PBEsol on HSE06 geometries run on m-hafnia, (Cu_i–Al_Hf) defect complex, charge +3, spin 1/2, about C1 symmetry, nucleus: Hf with 7 O at 2.01 to 2.31 Å, 2.14 Å from the atom with the most spin finished: integrated spin magnetization in the atom's Voronoi volume = -0.009 electrons